Simulation summary

1. Rb2NaTiOF5 [I4mm]: DFT-r2SCAN ρ_calc 3.862 g/cc, mean distance to the closest neighbouring atom 2.146 Å, cell parameter a 5.979 Å, lattice parameter c 8.485 Å, average distance d_avg from Rb to the 12 nearest atoms 3.000 Å
2. HfRuCoZn [F-43m]: DFT-PBEsol ρ_calc 11.96 g/cc, mean distance to the closest neighbouring atom 2.631 Å, cell parameter a 6.076 Å, avg. NN distance at the Zn site (8 neighbors) 2.631 Å